First-principles data

Task: estimate the PBEsol result for a neutral Nb-on-Co antisite in C15 NbCo2 (space group Fd-3m) (24-atom cell, Nb-rich) (remark: doubtful: it includes the strain energy of another functional's geometry).
Answer: formation energy 0.03 eV

Task: estimate the PBE result for neutral copper in an interstitial position (Cu_i) in orthorhombic Ag4SSe (space group Amm2) (relative to the pure elements, supercell of 24 atoms).
Answer: formation energy 0.92 eV

Q: What does LDA give for a neutral Mo vacancy in ZrMoSi (space group Fmmm) (24-atom cell, from the pure elements) (remark: doubtful: it includes the strain energy of another functional's geometry)?
A: The formation energy is 3.20 eV.

Q: What does PET-MAD-S 1.6 (machine-learned potential) give for neutral copper in an interstitial position (Cu_i) in Janus PtSSe (space group P3m1) (relative to the pure elements, supercell of 27 atoms) (remark: doubtful: it includes the strain energy of another functional's geometry)?
A: The formation energy is 1.55 eV.

Task: estimate the PBE result for a neutral indium vacancy defect (v_In) in tetragonal Al2GaInN4 (space group I-4) (relative to the pure elements, supercell of 32 atoms).
Answer: formation energy 5.19 eV

Task: estimate the MACE-MPA-0 (machine-learned potential) result for a neutral phosphorus vacancy defect (v_P) (next to 3 Ru and 6 Sc) in hexagonal PRuSc (space group P-62m) (relative to the pure elements, supercell of 27 atoms).
Answer: formation energy 3.87 eV

Q: What does r2SCAN give for a neutral Se vacancy in CdHgSeTe (space group P3m1) (36-atom cell, from the pure elements) (remark: doubtful: it includes the strain energy of another functional's geometry)?
A: The formation energy is 1.41 eV.

Task: estimate the PBEsol result for a neutral lead vacancy defect (v_Pb) in B1 lead(II) sulfide (32-atom supercell, Pb-rich conditions) (remark: doubtful: it includes the strain energy of another functional's geometry).
Answer: formation energy 2.65 eV

Q: What does r2SCAN give for a neutral indium vacancy defect (v_In) (site 1 of 2) in tetragonal As2GaIn (space group P-4m2) (relative to the pure elements, supercell of 24 atoms) (remark: doubtful: it includes the strain energy of another functional's geometry)?
A: The formation energy is 3.74 eV.

Q: What does LDA give for a neutral sulfur vacancy defect (v_S) (4-fold site) in orthorhombic Br2Mo2S (space group Cmcm) (relative to the pure elements, supercell of 30 atoms) (remark: doubtful: it includes the strain energy of another functional's geometry)?
A: The formation energy is 3.68 eV.

Task: estimate the SevenNet-0+D3(BJ) (machine-learned potential) result for a neutral barium vacancy defect (v_Ba) in melilite-type Ba2Ge2O7Zn (relative to the pure elements, supercell of 24 atoms).
Answer: formation energy 9.87 eV

Q: What does r2SCAN give for a neutral gold vacancy defect (v_Au) in trigonal AuBiCuSn (space group P3m1) (relative to the pure elements, supercell of 36 atoms) (remark: doubtful: it includes the strain energy of another functional's geometry)?
A: The formation energy is 0.89 eV.

Task: estimate the MACE-MPA-0+D3(BJ) (machine-learned potential) result for a neutral sulfur vacancy defect (v_S) in trigonal Mo2SSe3 (space group P3m1) (relative to the pure elements, supercell of 24 atoms).
Answer: formation energy 3.33 eV

Task: estimate the PET-MAD-S 1.6 (machine-learned potential) result for a neutral silicon vacancy defect (v_Si) (site 8 of 8) in monoclinic CSi4 (space group Cm) (30-atom supercell, Si-rich conditions).
Answer: formation energy 1.64 eV

Q: What does r2SCAN give for a neutral arsenic vacancy defect (v_As) (site 2 of 4) in triclinic AlAs4Ga5Sb2 (space group P1) (relative to the pure elements, supercell of 24 atoms)?
A: The formation energy is 2.85 eV.

Q: What does PBEsol+D3(BJ) give for neutral oxygen in an interstitial position (O_i) in sphalerite (zinc sulphide) (32-atom supercell, S-rich conditions) (remark: doubtful: it includes the strain energy of another functional's geometry)?
A: The formation energy is 0.33 eV.

Task: estimate the PBEsol result for a neutral P interstitial in In8PSb7 (space group P1) (32-atom cell, from the pure elements).
Answer: formation energy 1.78 eV

Q: What does PBE give for a neutral Ge-on-Si antisite in GeSiC2 (space group P-4m2) (32-atom cell, from the pure elements)?
A: The formation energy is 1.26 eV.

Q: What does r2SCAN give for a neutral scandium vacancy defect (v_Sc) in tetragonal B4Co4ScY (space group P4/mmm) (relative to the pure elements, supercell of 40 atoms)?
A: The formation energy is 4.80 eV.

Task: estimate the PET-OMAD-S (machine-learned potential) result for a neutral niobium vacancy defect (v_Nb) in trigonal CNNb2 (space group P-3m1) (relative to the pure elements, supercell of 36 atoms).
Answer: formation energy 4.44 eV

Task: estimate the PBE result for a neutral tellurium-on-germanium antisite defect (Te_Ge) (site 1 of 2) in monoclinic GeSnTe2 (space group Pm) (relative to the pure elements, supercell of 24 atoms) (remark: doubtful: it includes the strain energy of another functional's geometry).
Answer: formation energy 1.26 eV

Q: What does WC give for a neutral Ni-on-Zn antisite in Ni2ZnGe (space group Fm-3m) (32-atom cell, from the pure elements) (remark: doubtful: it includes the strain energy of another functional's geometry)?
A: The formation energy is 0.17 eV.

Q: What does PBEsol give for a neutral arsenic vacancy defect (v_As) (site 2 of 4) in monoclinic Al2As4BGa (space group Pm) (relative to the pure elements, supercell of 32 atoms) (remark: doubtful: it includes the strain energy of another functional's geometry)?
A: The formation energy is 3.21 eV.

Task: estimate the MACE-MPA-0 (machine-learned potential) result for a neutral indium-on-aluminum antisite defect (In_Al) in tetragonal AlGaIn2N4 (space group I-4) (referenced to the elemental phases, 32 atoms per supercell, biaxial ε∥ = +1.5% in (001)).
Answer: formation energy 3.39 eV